Computed values

Q: What does r2SCAN+SOC give for HfZr4Zn (space group P4/mmm)?
A: The near-Fermi-level density of states (DOS, window half-width ≈ 0.2 eV) is 1.231 states/eV per atom.

Task: estimate the HSE06 result for CaMgLaAg (space group #99).
Answer: near-Fermi-level density of states (DOS, window half-width ≈ 0.2 eV) 0.671 states/eV per atom and average band velocity magnitude at E_F 4.066 10⁵ m/s

Task: estimate the HSE06 result for the (110) surface of ZrNi2Sn (space group Fm-3m) (11.0 Å film).
Answer: near-Fermi-level density of states (DOS, window half-width ≈ 0.2 eV) 0.427 states/eV per atom

Task: estimate the HSE06 result for the (101) surface of V₅W₄Cr (space group #123) (film thickness 11.8 Å).
Answer: near-Fermi-level density of states (DOS, window half-width ≈ 0.2 eV) 0.600 states/eV per atom

Task: estimate the r2SCAN+SOC result for the (110) surface of Rb2TcCl2I4 (space group C2/m) (6.1 Å film).
Answer: near-Fermi-level density of states (DOS, window half-width ≈ 0.2 eV) 1.304 states/eV per atom

Task: estimate the PBEsol result for BaPdCuSi (space group R3m).
Answer: near-Fermi-level density of states (DOS, window half-width ≈ 0.2 eV) 0.432 states/eV per atom and average band velocity magnitude at E_F 6.140 10⁵ m/s

Task: estimate the PBEsol result for the (110) surface of CaNbRh₂ (space group #123) (film thickness 8.9 Å).
Answer: near-Fermi-level density of states (DOS, window half-width ≈ 0.2 eV) 0.824 states/eV per atom

Task: estimate the HSE12s result for the (11-20) surface of NiCu5 (space group P-3m1) (7.5 Å film).
Answer: near-Fermi-level density of states (DOS, window half-width ≈ 0.2 eV) 0.304 states/eV per atom, spin polarisation of the electronic states near the Fermi level -1.30 % and maximum spin magnetic moment on a single atom 1.032 μB